DFT results

formula  functional  remark  BDE at 0 K [eV]
gas-phase dissociation MnCp(CO)2(PF3) → MnCp(CO)(PF3) + CO  ωB97M-V//ωB97X-D3(BJ)  not checked against measurements; the double hybrid and the other functionals disagree; a ground state's spin is unsure  1.90